Simulation summary

Ba2SrCu3As3 (barium strontium copper arsenide) [R32], ordered R32 structure with 42% unlike-atom pairs | optB88-vdW (remark: doubtful: it includes the strain energy of another functional's geometry) | energy relative to the R32 order with 67% unlike pairs: -4.207 meV/atom